Simulation summary

Q: What does DFT-r2SCAN give for Li1 O5 Sb1 Si1 (space group C2/c)?
A: The distance to the next valence band is 0.27 eV.